Calculated properties

## AlF2 adsorbed on Mo(111)
rev-vdW-DF2 results
shortest bond from adsorbate Al to surface Mo: 2.69 Å
shortest bond from adsorbate F to surface Mo: 2.21 Å
longest Al-F bond length within the adsorbate: 1.80 Å